We ran hybrid DFT (HSE06) on the (100) surface of FrNaH2 in P4/nmm (4.5 Å film) and found that its height difference between the highest and lowest nuclei in the film is 2.492 Å and its shortest interatomic distance is 2.214 Å. When the (101) surface of Ti6CSb2 in Fm-3m (4.8 Å film) is calculated with BEEF-vdW, the density of states N(E) averaged over approximately EF ± 0.2 eV is 1.323 states/eV per atom. When Zn_Ta in 1T-tantalum(IV) sulfide (5.56% Zn doping) is calculated with r2SCAN+D3(BJ) (remark: doubtful: the cells may differ in a second way, such as a distortion that only some of them made, so their differences needn't come from the stated change), the density of states N(E) averaged over approximately EF ± 0.4 eV is 0.404 states/eV per atom. When the (001) surface of HfB in Cmcm (6.4 Å film) is calculated with HISS, the density of states N(E) averaged over approximately EF ± 0.2 eV is 0.345 states/eV per atom. We ran DFT (r2SCAN) on the (11-20) facet of SrZn2In in R3m (8.8 Å slab) and found that its computed band gap is 0.00 eV. We ran rev-vdW-DF2+SOC on a slab model of the (0001) surface of FeCo4 (roughly 8 Å in thickness, corresponding to a {111} face of the cubic parent) and found that its density of states N(E) averaged over approximately EF ± 0.2 eV is 1.089 states/eV per atom, its largest single-site spin moment (m_max) is 2.602 μB and its highest atom-resolved orbital moment mL in absolute value is 0.107 μB. When Mn_Ti in Ti2Nb2GaC3 in P6_3/mmc (25% Mn doping) is calculated with DFT (r2SCAN), the cell length a is 3.106 Å, the lattice constant c is 23.30 Å, the mean distance between the dopant and its 3 nearest neighbours is 1.989 Å and the volume change per atom is -2.130 %. When the (100) facet of InGa4P4Sb in Imm2 (6.0 Å slab) is calculated with HISS, the computed smallest direct gap is 1.469 eV.